Simulation summary

Compound  Case  Functional  Remark  Length of the Cl–Sn bond [Å]  Length of the shortest bond from chlorine to surface copper [Å]  Longest adsorbate–surface Cl–Cu bond [Å]  Height along the surface normal, measured from the adsorbate-free slab's topmost heavy atom [Å]
clean (111) surface of copper  Cl atom (in ClSn; bonded to Sn, and to 2 Cu of the surface) of reacted SnCl4 (split into Cl2Sn (on Cu) and 2 × Cl (on Cu)), coverage 1.14 per nm²  r²SCAN+rVV10  other products may be lower  2.70  2.41  2.64  2.2